Calculations on Mg on C's site in 4H-SiC in P63mc (4H polytype, quasi-cubic (k) C site, neutral, Mg relaxed off the site, like an interstitial beside a vacancy, 1e20 defects/cm³, averaged over directions) with r2SCAN + T-matrix and Boltzmann transport (remark: this method missed its lab check) yield a phonon thermal conductivity at 300 K with mean free paths limited to 20 nm by boundary scattering of 20.0 W m⁻¹ K⁻¹, a phonon thermal conductivity at 300 K with mean free paths limited to 100 nm by boundary scattering of 37.4 W m⁻¹ K⁻¹ and a phonon thermal conductivity at 300 K with mean free paths limited to 1000 nm by boundary scattering of 69.2 W m⁻¹ K⁻¹.

Calculations on a substitutional Na impurity at the Mg site (NaMg) in MgO (charge -1, defect conc. 1E20 cm-3, w/o free-carrier scattering) with HSE06 (partly with r2SCAN force constants) + T-matrix and Boltzmann transport (remark: the same calculation in r2SCAN missed its lab check on dopants that give free carriers; the defect's scattering is probably a little low) yield a lattice thermal conductivity at 300 K with defect scattering from force-constant changes only of 50.8 W m⁻¹ K⁻¹.

Calculations on Ti at a substitutional site (TiC) in cubic diamond (C) (charge state q = 0) with r2SCAN + T-matrix and Boltzmann transport (remark: this method missed its lab check) yield a lattice thermal conductivity at 300 K for a defect concentration of 1 × 10¹⁷ cm⁻³ of 2320 W m⁻¹ K⁻¹, a 300 K lattice thermal conductivity at a defect density of 1E18 cm-3 of 2150 W m⁻¹ K⁻¹, a κ_ph (T = 300 K, n_def = 1 × 10¹⁹ cm⁻³) of 1420 W m⁻¹ K⁻¹ and a lattice thermal conductivity at 300 K for a defect concentration of 1 × 10²⁰ cm⁻³ of 544 W m⁻¹ K⁻¹.

With PBEsol (partly with r2SCAN force constants) + T-matrix and Boltzmann transport, we obtain for a substitutional Fe impurity at the Ga site (FeGa) in monoclinic Ga₂O₃ (octahedral Ga site, charge +2, 3 unpaired electrons, no free-carrier scattering, averaged over directions) (remark: the same calculation in r2SCAN missed its lab check on dopants that give free carriers; the defect's scattering is probably a little low; leaves out scattering by the defect's spin or reorientation; the change in the bonds probably reaches beyond the atoms calculated; sensitive to a small gap between the defect's levels) a lattice thermal conductivity at 300 K for a defect concentration of 1 × 10¹⁷ cm⁻³ of 17.0 W m⁻¹ K⁻¹, a 300 K lattice thermal conductivity at a defect density of 1E18 cm-3 of 16.9 W m⁻¹ K⁻¹, a κ_ph (T = 300 K, n_def = 1 × 10¹⁹ cm⁻³) of 16.7 W m⁻¹ K⁻¹, a lattice thermal conductivity at 300 K for a defect concentration of 1 × 10²⁰ cm⁻³ of 14.8 W m⁻¹ K⁻¹ and a k_L (300 K, defect conc. 1e21 cm⁻³) of 8.90 W m⁻¹ K⁻¹.

Calculations on Sc at a substitutional site (ScSi) in Si (charge state +1, off-center Sc, free-carrier scattering neglected) with r2SCAN + T-matrix and Boltzmann transport (remark: this method missed its lab check on dopants that give free carriers; rough, as its electronic state depends on the k-points; rough, as an atom is too loosely held to be harmonic; sensitive to a small gap between the defect's levels) yield a lattice thermal conductivity at 300 K for a defect concentration of 1 × 10¹⁷ cm⁻³ of 163 W m⁻¹ K⁻¹, a 300 K lattice thermal conductivity at a defect density of 1E18 cm-3 of 154 W m⁻¹ K⁻¹, a κ_ph (T = 300 K, n_def = 1 × 10¹⁹ cm⁻³) of 118 W m⁻¹ K⁻¹ and a lattice thermal conductivity at 300 K for a defect concentration of 1 × 10²⁰ cm⁻³ of 54.9 W m⁻¹ K⁻¹.

Calculations on interstitial Fe (Feᵢ) in bixbyite In₂O₃ (charge state +3, 5 unpaired electrons, free-carrier scattering neglected) with HSE06 (partly with r2SCAN force constants) + T-matrix and Boltzmann transport (remark: the same calculation in r2SCAN missed its lab check on dopants that give free carriers; the defect's scattering is probably a little low; leaves out scattering by the defect's spin or reorientation; rough, as it's largely extrapolated to long waves) yield a k_L (300 K, defect conc. 1e21 cm⁻³) of 3.08 W m⁻¹ K⁻¹.

With HSE06 (partly with r2SCAN force constants) + T-matrix and Boltzmann transport, we obtain for a substitutional Ba impurity at the Ga site (BaGa) in GaN (-1 charge state, excluding phonon scattering by free carriers, isotropic average) (remark: the same calculation in r2SCAN missed its lab check on dopants that give free carriers; the defect's scattering is probably a little low; from a small supercell, whose images affect the defect strongly) a lattice thermal conductivity at 300 K for a defect concentration of 1 × 10¹⁷ cm⁻³ of 237 W m⁻¹ K⁻¹, a 300 K lattice thermal conductivity at a defect density of 1E18 cm-3 of 224 W m⁻¹ K⁻¹, a κ_ph (T = 300 K, n_def = 1 × 10¹⁹ cm⁻³) of 175 W m⁻¹ K⁻¹ and a lattice thermal conductivity at 300 K for a defect concentration of 1 × 10²⁰ cm⁻³ of 82.5 W m⁻¹ K⁻¹.

Calculations on interstitial B (Bᵢ) in zinc-blende GeSi (ordered structure, +1 charge state, electron-phonon scattering neglected) with r2SCAN + T-matrix and Boltzmann transport (remark: this method missed its lab check on dopants that give free carriers; the real, disordered material conducts heat much less well) yield a lattice thermal conductivity at 300 K for a defect concentration of 1 × 10¹⁷ cm⁻³ of 128 W m⁻¹ K⁻¹, a 300 K lattice thermal conductivity at a defect density of 1E18 cm-3 of 126 W m⁻¹ K⁻¹, a κ_ph (T = 300 K, n_def = 1 × 10¹⁹ cm⁻³) of 116 W m⁻¹ K⁻¹, a lattice thermal conductivity at 300 K for a defect concentration of 1 × 10²⁰ cm⁻³ of 80.4 W m⁻¹ K⁻¹ and a k_L (300 K, defect conc. 1e21 cm⁻³) of 40.1 W m⁻¹ K⁻¹.

With r2SCAN + T-matrix and Boltzmann transport, we obtain for a substitutional Na impurity at the Zn site (NaZn) in GaInZnO₄ in R3m, no. 160 (ordered structure, charge state -1, phonon-carrier scattering neglected, defect concentration 1×10²⁰ cm⁻³, directionally averaged) (remark: this method missed its lab check on dopants that give free carriers; the defect's scattering is probably a little low; the change in the bonds probably reaches beyond the atoms calculated; the real, disordered material conducts heat much less well) a phonon thermal conductivity at 300 K with mean free paths limited to 20 nm by boundary scattering of 5.39 W m⁻¹ K⁻¹, a phonon thermal conductivity at 300 K with mean free paths limited to 100 nm by boundary scattering of 9.50 W m⁻¹ K⁻¹ and a phonon thermal conductivity at 300 K with mean free paths limited to 1000 nm by boundary scattering of 16.1 W m⁻¹ K⁻¹.

Calculations on a substitutional Zn impurity at the Si site (ZnSi) in beta-Si₃N₄ (-2 charge state, excluding phonon scattering by free carriers, isotropic average) with r2SCAN + T-matrix and Boltzmann transport (remark: this method missed its lab check on dopants that give free carriers; the defect's scattering is probably a little low; may not be converged in the phonon mesh; this method makes the pure crystal's conductivity far too high) yield a lattice thermal conductivity at 300 K for a defect concentration of 1 × 10¹⁷ cm⁻³ of 204 W m⁻¹ K⁻¹, a 300 K lattice thermal conductivity at a defect density of 1E18 cm-3 of 197 W m⁻¹ K⁻¹, a κ_ph (T = 300 K, n_def = 1 × 10¹⁹ cm⁻³) of 157 W m⁻¹ K⁻¹ and a lattice thermal conductivity at 300 K for a defect concentration of 1 × 10²⁰ cm⁻³ of 78.1 W m⁻¹ K⁻¹.

Calculations on Mo on Al's site in alpha-Al2O3 in R-3c (neutral, 3 unpaired electrons, 1e20 defects/cm³) with HSE06 (partly with r2SCAN force constants) + T-matrix and Boltzmann transport (remark: the same calculation in r2SCAN missed its lab check; leaves out scattering by the defect's spin or reorientation) yield a κ_L (⊥ c, 300 K) of 29.1 W m⁻¹ K⁻¹ and a lattice thermal conductivity along the c axis at 300 K of 29.8 W m⁻¹ K⁻¹.

With r2SCAN + T-matrix and Boltzmann transport, we obtain for a substitutional W impurity at the Al site (WAl) in AlN (+3 charge state, excluding phonon scattering by free carriers, isotropic average) (remark: this method missed its lab check on dopants that give free carriers; the defect's scattering is probably a little low) a lattice thermal conductivity at 300 K for a defect concentration of 1 × 10¹⁷ cm⁻³ of 341 W m⁻¹ K⁻¹, a 300 K lattice thermal conductivity at a defect density of 1E18 cm-3 of 318 W m⁻¹ K⁻¹, a κ_ph (T = 300 K, n_def = 1 × 10¹⁹ cm⁻³) of 227 W m⁻¹ K⁻¹ and a lattice thermal conductivity at 300 K for a defect concentration of 1 × 10²⁰ cm⁻³ of 88.0 W m⁻¹ K⁻¹.

Calculations on a substitutional Cr impurity at the B site (CrB) in zinc-blende BP (q = +1, S = 2/2, without phonon–carrier scattering, n_def = 1×10²⁰ cm⁻³) with PBEsol (partly with r2SCAN force constants) + T-matrix and Boltzmann transport (remark: the same calculation in r2SCAN missed its lab check on dopants that give free carriers; leaves out scattering by the defect's spin or reorientation; from a small supercell, whose images affect the defect strongly) yield a phonon thermal conductivity at 300 K with mean free paths limited to 20 nm by boundary scattering of 24.8 W m⁻¹ K⁻¹, a phonon thermal conductivity at 300 K with mean free paths limited to 100 nm by boundary scattering of 51.7 W m⁻¹ K⁻¹ and a phonon thermal conductivity at 300 K with mean free paths limited to 1000 nm by boundary scattering of 82.5 W m⁻¹ K⁻¹.

Calculations on interstitial Fe (Feᵢ) in rutile SnO₂ (orientation-averaged, defect charge +3, spin moment 5 μ_B, neglecting scattering by free electrons and holes) with r2SCAN + T-matrix and Boltzmann transport (remark: this method missed its lab check on dopants that give free carriers; the defect's scattering is probably a little low; leaves out scattering by the defect's spin or reorientation) yield a lattice thermal conductivity at 300 K for a defect concentration of 1 × 10¹⁷ cm⁻³ of 47.1 W m⁻¹ K⁻¹, a 300 K lattice thermal conductivity at a defect density of 1E18 cm-3 of 46.6 W m⁻¹ K⁻¹, a κ_ph (T = 300 K, n_def = 1 × 10¹⁹ cm⁻³) of 42.4 W m⁻¹ K⁻¹, a lattice thermal conductivity at 300 K for a defect concentration of 1 × 10²⁰ cm⁻³ of 26.4 W m⁻¹ K⁻¹ and a k_L (300 K, defect conc. 1e21 cm⁻³) of 10.5 W m⁻¹ K⁻¹.

Calculations on a substitutional Si impurity at the Ga site (SiGa) in GaP (charge +1, defect conc. 1E20 cm-3, w/o free-carrier scattering) with r2SCAN + T-matrix and Boltzmann transport (remark: this method missed its lab check on dopants that give free carriers; the defect's scattering is probably a little low) yield a phonon thermal conductivity at 300 K with mean free paths limited to 20 nm by boundary scattering of 6.92 W m⁻¹ K⁻¹, a phonon thermal conductivity at 300 K with mean free paths limited to 100 nm by boundary scattering of 17.1 W m⁻¹ K⁻¹ and a phonon thermal conductivity at 300 K with mean free paths limited to 1000 nm by boundary scattering of 41.4 W m⁻¹ K⁻¹.

With r2SCAN + T-matrix and Boltzmann transport, we obtain for Rh at a substitutional site (RhGe) in Ge (defect charge -1, carrier-phonon scattering not included) (remark: this method missed its lab check on dopants that give free carriers; rough, as its electronic state depends on the k-points) a lattice thermal conductivity at 300 K for a defect concentration of 1 × 10¹⁷ cm⁻³ of 59.6 W m⁻¹ K⁻¹, a 300 K lattice thermal conductivity at a defect density of 1E18 cm-3 of 55.5 W m⁻¹ K⁻¹, a κ_ph (T = 300 K, n_def = 1 × 10¹⁹ cm⁻³) of 44.0 W m⁻¹ K⁻¹, a lattice thermal conductivity at 300 K for a defect concentration of 1 × 10²⁰ cm⁻³ of 22.9 W m⁻¹ K⁻¹ and a k_L (300 K, defect conc. 1e21 cm⁻³) of 6.77 W m⁻¹ K⁻¹.

Calculations on a substitutional Ga impurity at the Al site (GaAl) in B3 AlP (charge state q = 0) with HSE06 (partly with r2SCAN force constants) + T-matrix and Boltzmann transport (remark: the same calculation in r2SCAN missed its lab check) yield a lattice thermal conductivity at 300 K for a defect concentration of 1 × 10¹⁷ cm⁻³ of 105 W m⁻¹ K⁻¹, a 300 K lattice thermal conductivity at a defect density of 1E18 cm-3 of 104 W m⁻¹ K⁻¹, a κ_ph (T = 300 K, n_def = 1 × 10¹⁹ cm⁻³) of 95.7 W m⁻¹ K⁻¹, a lattice thermal conductivity at 300 K for a defect concentration of 1 × 10²⁰ cm⁻³ of 62.4 W m⁻¹ K⁻¹ and a k_L (300 K, defect conc. 1e21 cm⁻³) of 25.7 W m⁻¹ K⁻¹.

Calculations on Li on In's site in zinc-blende InAs in F-43m (charge -2, no free-carrier scattering, 1e20 defects/cm³) with HSE06 (partly with r2SCAN force constants) + T-matrix and Boltzmann transport (remark: the same calculation in r2SCAN missed its lab check on dopants that give free carriers; the change in the bonds probably reaches beyond the atoms calculated) yield a lattice thermal conductivity κ_L at 300 K in the mass-only approximation for defect scattering of 21.0 W m⁻¹ K⁻¹.